DFT results

Crystal, Space group, Case, Theory, Remark, Result
4H-SiC, P63mc, "Ga on Si's site, on the hexagonal site of Si, net spin 1 μB at charge 0 and 0 μB at charge -1", HISS, such values missed their lab check, "relaxation energy (charge 0, from the geometry of charge -1) 0.31 eV; Huang Rhys factor (charge 0, from the geometry of charge -1) 6.0; effective phonon energy (charge 0, along the 0/-1 configuration coordinate) 42 meV; relaxation energy (charge -1, from the geometry of charge 0) 0.55 eV; Huang Rhys factor (charge -1, from the geometry of charge 0) 9.0; effective phonon energy (charge -1, along the 0/-1 configuration coordinate) 56 meV"
monoclinic HfO₂, -, "Sr_Hf, net spin 1 μB at charge +1 and 0 μB at charge 0, in a metastable form at charge 0", HISS, such values missed their lab check, "relaxation energy (charge +1, from the geometry of charge 0) 1.38 eV; Huang Rhys factor (charge +1, from the geometry of charge 0) 39; effective phonon energy (charge +1, along the +1/0 configuration coordinate) 31 meV; relaxation energy (charge 0, from the geometry of charge +1) 1.52 eV; Huang Rhys factor (charge 0, from the geometry of charge +1) 40; effective phonon energy (charge 0, along the +1/0 configuration coordinate) 34 meV"